2H-MoTe2 (P63/mmc) with Ta on 4.17% of the Mo sites (5.4×10²⁰ cm⁻³), bulk layered crystal, periodic array of neutral dopants, at the undoped r2SCAN+rVV10 lattice, no spin-orbit coupling
functional: TASK on r2SCAN+rVV10 geometries
remark: not checked against measurements
energy of the conduction valley at K relative to the band edge in the undoped host: 0.027 eV
Δ energy of the K conduction valley above the CBM, doped vs. undoped: 0.018 eV
energy of the K valence-band valley below the valence-band maximum in the undoped host: 0.038 eV
Δ(E_VBM − E_K) of the valence valley at K on doping: -0.034 eV

2H-MoS2 (P63/mmc) with Os on 4.17% of the Mo sites (7.7×10²⁰ cm⁻³), bulk layered crystal, periodic array of neutral dopants, at the undoped r2SCAN+rVV10 lattice, site symmetry mm2, no spin-orbit coupling
functional: r2SCAN on r2SCAN+rVV10 geometries
remark: not checked against measurements
energy of the conduction valley at K relative to the band edge in the undoped host: 0.064 eV
Δ energy of the K conduction valley above the CBM, doped vs. undoped: 0.006 eV

2H-MoTe2 (P63/mmc) with Br on 1% of the Te sites (2.6×10²⁰ cm⁻³), bulk layered crystal, periodic array of neutral dopants, at the undoped r2SCAN+rVV10 lattice, site symmetry m, no spin-orbit coupling
functional: TASK on r2SCAN+rVV10 geometries
remark: not checked against measurements; another form is close in energy, and other methods may prefer it
energy of the conduction valley at K relative to the band edge in the undoped host: 0.026 eV
Δ energy of the K conduction valley above the CBM, doped vs. undoped: -0.005 eV
energy of the K valence-band valley below the valence-band maximum in the undoped host: 0.038 eV
Δ(E_VBM − E_K) of the valence valley at K on doping: -0.004 eV

O-substituted 2H-MoTe2 (P63/mmc, 2.08% of Te replaced, N_O = 5.4×10²⁰ cm⁻³), layered bulk, periodic dopants (q = 0), undoped r2SCAN+rVV10 cell, w/o SOC
functional: LAK on r2SCAN+rVV10 geometries
remark: not checked against measurements
energy of the conduction valley at K relative to the band edge in the undoped host: 0.172 eV
Δ energy of the K conduction valley above the CBM, doped vs. undoped: -0.088 eV
energy of the K valence-band valley below the valence-band maximum in the undoped host: 0.025 eV
Δ(E_VBM − E_K) of the valence valley at K on doping: 0.096 eV

2H-MoS2 (P63/mmc) with Fe on 4.17% of the Mo sites (7.7×10²⁰ cm⁻³), bulk layered crystal, periodic array of neutral dopants, at the undoped r2SCAN+rVV10 lattice, site symmetry mm2, no spin-orbit coupling
functional: LAK on r2SCAN+rVV10 geometries
remark: not checked against measurements; another form is close in energy, and other methods may prefer it
energy of the conduction valley at K relative to the band edge in the undoped host: 0.040 eV
Δ energy of the K conduction valley above the CBM, doped vs. undoped: -0.034 eV